Simulation summary

Within HSE06, GaSc$_3$O (C2/c, No. 15) is found to have a calculated electronic band gap of 0.0 eV.